Formula; System; Functional; Remark; Result
vacancy-compensated Mg-doped Pca2₁ ZrO2, Mg on 3.12% of cation sites and vacancies on 1.56% of O sites; Zr31MgO63 SQS (one configuration), (111) film strained biaxially by -2%, collective polarization reversal, o-t-o path; LDA; not checked against measurements; "energy of the reversed state relative to the start, with the dopants left in place 9.4 meV per formula unit; spontaneous polarization (half the charge switched along c) 54.2 μC/cm²"
polar orthorhombic (Pca21) Hf0.25Zr0.75O2 with uncompensated vacancies on 3.12% of the O sites; stress-free, one quasi-random Zr24Hf8O62 cell, uniform polarization reversal with the polar and spacer layers swapping roles; r2SCAN+rVV10; "not checked against measurements; an electronic state is unsure; a structure wasn't relaxed in its final electronic state"; energy of the reversed state relative to the start, with the dopants left in place 13.8 meV per formula unit
polar orthorhombic (space group No. 29) ZrO2 co-substituted with La (3.12% of cation sites) and Al (3.12% of cation sites) plus compensating O-site vacancies (1.56% of O sites); fully relaxed at zero stress, one Zr30LaAlO63 special quasirandom structure, uniform switching path that exchanges the polar and spacer layers; PBEsol; not checked against measurements; "energy of the reversed state relative to the start, with the dopants left in place 15.0 meV per formula unit; spontaneous polarization (half the charge switched along c) 47.8 μC/cm²"
polar orthorhombic (space group No. 29) HfO2 with Si on 6.25% of cation sites and uncompensated V_O on 1.56% of the O sublattice; fully relaxed at zero stress, one Hf30Si2O63 special quasirandom structure, uniform switching path that exchanges the polar and spacer layers; r2SCAN; not checked against measurements; "energy of the reversed state relative to the start, with the dopants left in place 23.4 meV per formula unit; spontaneous polarization (half the charge switched along c) 38.8 μC/cm²"
vacancy-compensated Sc-doped Pca2₁ Hf0.5Zr0.5O2, Sc on 6.25% of cation sites and vacancies on 1.56% of O sites; Hf15Zr15Sc2O63 SQS (one configuration), (111) film strained biaxially by -3%, collective polarization reversal, o-t-o path; PBEsol; not checked against measurements; "energy of the reversed state relative to the start, with the dopants left in place 1.9 meV per formula unit; spontaneous polarization (half the charge switched along c) 54.5 μC/cm²"
polar o-ZrO2 with 6.25% of the cations replaced by Ti; Zr30Ti2O64 SQS (one configuration), (001) film strained biaxially by +2%, collective polarization reversal, o-t-o path; PBEsol; "not checked against measurements; the tetragonal structure is no minimum here, so the path may pass by others"; "energy of the reversed state relative to the start, with the dopants left in place 3.3 meV per formula unit; spontaneous polarization (half the charge switched along c) 43.2 μC/cm²"
vacancy-compensated Al-doped Pca2₁ HfO2, Al on 6.25% of cation sites and vacancies on 1.56% of O sites; uniform switching with polar-spacer interchange, (111) film, ε_biax = -2%, one quasirandom Hf30Al2O63 cell; r2SCAN; "not checked against measurements; the polar phase is strongly distorted"; "energy of the reversed state relative to the start, with the dopants left in place 12.1 meV per formula unit; spontaneous polarization (half the charge switched along c) 36.3 μC/cm²"
HfO2:(Sc,F) in the polar Pca2₁ phase, 12.5% cation-site Sc and 6.25% anion-site F; fully relaxed at zero stress, one Hf28Sc4O60F4 special quasirandom structure, uniform switching path that exchanges the polar and spacer layers; r2SCAN; not checked against measurements; "energy of the reversed state relative to the start, with the dopants left in place 56.2 meV per formula unit; spontaneous polarization (half the charge switched along c) 48.4 μC/cm²"
polar orthorhombic (Pca21) HfO2 with Ca on 3.12% of the cation sites and compensating vacancies on 1.56% of the O sites; (001) film at 0% biaxial strain, one quasi-random Hf31CaO63 cell, uniform polarization reversal with the polar and spacer layers swapping roles; r2SCAN+rVV10; not checked against measurements; "energy of the reversed state relative to the start, with the dopants left in place 17.8 meV per formula unit; spontaneous polarization (half the charge switched along c) 50.4 μC/cm²"
polar o-HfO2 with 6.25% of the cations replaced by Ce; fully relaxed at zero stress, one Hf30Ce2O64 special quasirandom structure, uniform switching path that exchanges the polar and spacer layers; LDA; not checked against measurements; "energy of the reversed state relative to the start, with the dopants left in place 0.0 meV per formula unit; spontaneous polarization (half the charge switched along c) 54.1 μC/cm²"
vacancy-compensated Mg-doped Pca2₁ HfO2, Mg on 3.12% of cation sites and vacancies on 1.56% of O sites; uniform switching with polar-spacer interchange, (111) film, ε_biax = -1%, one quasirandom Hf31MgO63 cell; r2SCAN; not checked against measurements; "energy of the reversed state relative to the start, with the dopants left in place 21.4 meV per formula unit; spontaneous polarization (half the charge switched along c) 50.9 μC/cm²"
Hf0.5Zr0.5O2:(Sc,F) in the polar Pca2₁ phase, 6.25% cation-site Sc and 3.12% anion-site F; fully relaxed at zero stress, one Hf15Zr15Sc2O62F2 special quasirandom structure, uniform switching path that exchanges the polar and spacer layers; r2SCAN; not checked against measurements; "energy of the reversed state relative to the start, with the dopants left in place 33.8 meV per formula unit; spontaneous polarization (half the charge switched along c) 49.8 μC/cm²"
vacancy-compensated Sc-doped Pca2₁ ZrO2, Sc on 6.25% of cation sites and vacancies on 1.56% of O sites; Zr30Sc2O63 SQS (one configuration), (001) film strained biaxially by +2%, collective polarization reversal, o-t-o path; PBEsol; "not checked against measurements; the tetragonal structure is no minimum here, so the path may pass by others"; "energy of the reversed state relative to the start, with the dopants left in place 4.6 meV per formula unit; spontaneous polarization (half the charge switched along c) 43.3 μC/cm²"
polar o-ZrO2 with 3.12% of the cations replaced by Te; fully relaxed at zero stress, one Zr31TeO64 special quasirandom structure, uniform switching path that exchanges the polar and spacer layers; PBEsol; not checked against measurements; "energy of the reversed state relative to the start, with the dopants left in place 0.0 meV per formula unit; spontaneous polarization (half the charge switched along c) 52.5 μC/cm²"
polar orthorhombic (space group No. 29) ZrO2 co-substituted with La (6.25% of cation sites) and Si (3.12% of cation sites) plus compensating O-site vacancies (1.56% of O sites); zero stress, single Zr29La2SiO63 SQS, homogeneous polarization switching via the tetragonal phase; r2SCAN+rVV10; not checked against measurements; "energy of the reversed state relative to the start, with the dopants left in place 29.4 meV per formula unit; spontaneous polarization (half the charge switched along c) 39.9 μC/cm²"
polar orthorhombic (Pca21) HfO2 with Y on 6.25% of the cation sites, Ce on 3.12% of the cation sites and compensating vacancies on 1.56% of the O sites; stress-free, one quasi-random Hf29Y2CeO63 cell, uniform polarization reversal with the polar and spacer layers swapping roles; LDA; not checked against measurements; "energy of the reversed state relative to the start, with the dopants left in place 22.8 meV per formula unit; spontaneous polarization (half the charge switched along c) 49.0 μC/cm²"
polar orthorhombic (Pca21) HfO2 with Fe on 6.25% of the cation sites and compensating vacancies on 1.56% of the O sites; stress-free, one quasi-random Hf30Fe2O63 cell, uniform polarization reversal with the polar and spacer layers swapping roles; PBEsol; not checked against measurements; "energy of the reversed state relative to the start, with the dopants left in place 12.7 meV per formula unit; spontaneous polarization (half the charge switched along c) 50.4 μC/cm²"
polar o-ZrO2 with 6.25% of the cations replaced by Ge; Zr30Ge2O64 SQS (one configuration), (001) film strained biaxially by +1%, collective polarization reversal, o-t-o path; r2SCAN; "not checked against measurements; the tetragonal structure is distorted"; "energy of the reversed state relative to the start, with the dopants left in place 9.4 meV per formula unit; spontaneous polarization (half the charge switched along c) 36.0 μC/cm²"
polar o-HfO2 co-doped on the cation sublattice with Gd (12.5%) and Ta (12.5%); fully relaxed at zero stress, one Hf24Gd4Ta4O64 special quasirandom structure, uniform switching path that exchanges the polar and spacer layers; PBEsol; not checked against measurements; "energy of the reversed state relative to the start, with the dopants left in place -8.3 meV per formula unit; spontaneous polarization (half the charge switched along c) 52.9 μC/cm²"
polar orthorhombic (Pca21) HfO2 with Y on 3.12% of the cation sites and F on 1.56% of the anion sites; stress-free, one quasi-random Hf31YO63F cell, uniform polarization reversal with the polar and spacer layers swapping roles; LDA; not checked against measurements; "energy of the reversed state relative to the start, with the dopants left in place 17.0 meV per formula unit; spontaneous polarization (half the charge switched along c) 55.4 μC/cm²"
vacancy-compensated Ga-doped Pca2₁ Hf0.5Zr0.5O2, Ga on 6.25% of cation sites and vacancies on 1.56% of O sites; uniform switching with polar-spacer interchange, (001) film, ε_biax = 0%, one quasirandom Hf15Zr15Ga2O63 cell; PBEsol; not checked against measurements; "energy of the reversed state relative to the start, with the dopants left in place 20.6 meV per formula unit; spontaneous polarization (half the charge switched along c) 46.2 μC/cm²"
Pca2₁ HfO2 with an uncompensated oxygen-vacancy concentration of 1.56% of the O sublattice; Hf32O63 cell, zero applied stress, homogeneous P reversal with polar → spacer and spacer → polar layer transformation; PBEsol; not checked against measurements; "energy of the reversed state relative to the start, with the dopants left in place 7.7 meV per formula unit; spontaneous polarization (half the charge switched along c) 55.0 μC/cm²"
polar o-HfO2 co-doped on the cation sublattice with Y (6.25%) and Nb (6.25%); fully relaxed at zero stress, one Hf28Y2Nb2O64 special quasirandom structure, uniform switching path that exchanges the polar and spacer layers; PBEsol; not checked against measurements; "energy of the reversed state relative to the start, with the dopants left in place -1.4 meV per formula unit; spontaneous polarization (half the charge switched along c) 54.1 μC/cm²"
polar o-HfO2 co-doped on the cation sublattice with La (12.5%) and W (6.25%); fully relaxed at zero stress, one Hf26La4W2O64 special quasirandom structure, uniform switching path that exchanges the polar and spacer layers; r2SCAN; not checked against measurements; "energy of the reversed state relative to the start, with the dopants left in place 12.3 meV per formula unit; spontaneous polarization (half the charge switched along c) 41.9 μC/cm²"
polar o-Hf0.5Zr0.5O2 co-doped on the cation sublattice with Gd (6.25%) and Ta (6.25%); zero stress, single Hf14Zr14Gd2Ta2O64 SQS, homogeneous polarization switching via the tetragonal phase; r2SCAN+rVV10; not checked against measurements; "energy of the reversed state relative to the start, with the dopants left in place -4.7 meV per formula unit; spontaneous polarization (half the charge switched along c) 53.1 μC/cm²"
polar o-ZrO2 co-doped on the cation sublattice with La (6.25%) and Nb (6.25%); zero stress, single Zr28La2Nb2O64 SQS, homogeneous polarization switching via the tetragonal phase; PBEsol; not checked against measurements; "energy of the reversed state relative to the start, with the dopants left in place -5.5 meV per formula unit; spontaneous polarization (half the charge switched along c) 51.9 μC/cm²"
vacancy-compensated Ca-doped Pca2₁ ZrO2, Ca on 3.12% of cation sites and vacancies on 1.56% of O sites; uniform switching with polar-spacer interchange, (001) film, ε_biax = +3%, one quasirandom Zr31CaO63 cell; LDA; not checked against measurements; "energy of the reversed state relative to the start, with the dopants left in place 10.1 meV per formula unit; spontaneous polarization (half the charge switched along c) 42.5 μC/cm²"
polar o-Hf0.5Zr0.5O2 co-doped on the cation sublattice with Lu (12.5%) and Ta (12.5%); fully relaxed at zero stress, one Hf12Zr12Lu4Ta4O64 special quasirandom structure, uniform switching path that exchanges the polar and spacer layers; r2SCAN+rVV10; not checked against measurements; "energy of the reversed state relative to the start, with the dopants left in place -6.0 meV per formula unit; spontaneous polarization (half the charge switched along c) 53.6 μC/cm²"
HfO2:(Y,F) in the polar Pca2₁ phase, 12.5% cation-site Y and 6.25% anion-site F; fully relaxed at zero stress, one Hf28Y4O60F4 special quasirandom structure, uniform switching path that exchanges the polar and spacer layers; r2SCAN+rVV10; not checked against measurements; "energy of the reversed state relative to the start, with the dopants left in place 68.9 meV per formula unit; spontaneous polarization (half the charge switched along c) 48.9 μC/cm²"
vacancy-compensated Y-doped Pca2₁ Hf0.5Zr0.5O2, Y on 6.25% of cation sites and vacancies on 1.56% of O sites; Hf15Zr15Y2O63 SQS (one configuration), (001) film strained biaxially by +2%, collective polarization reversal, o-t-o path; r2SCAN; "not checked against measurements; the tetragonal structure is no minimum here, so the path may pass by others"; "energy of the reversed state relative to the start, with the dopants left in place 14.4 meV per formula unit; spontaneous polarization (half the charge switched along c) 39.2 μC/cm²"
Hf0.5Zr0.5O2:(Ta,N) in the polar Pca2₁ phase, 3.12% cation-site Ta and 1.56% anion-site N; fully relaxed at zero stress, one Zr16Hf15TaO63N special quasirandom structure, uniform switching path that exchanges the polar and spacer layers; PBEsol; not checked against measurements; "energy of the reversed state relative to the start, with the dopants left in place 6.9 meV per formula unit; spontaneous polarization (half the charge switched along c) 54.8 μC/cm²"
polar orthorhombic (Pca21) ZrO2 with Ni on 3.12% of the cation sites and compensating vacancies on 1.56% of the O sites; stress-free, one quasi-random Zr31NiO63 cell, uniform polarization reversal through the tetragonal structure; r2SCAN+rVV10; not checked against measurements; "energy of the reversed state relative to the start, with the dopants left in place 19.2 meV per formula unit; spontaneous polarization (half the charge switched along c) 49.3 μC/cm²"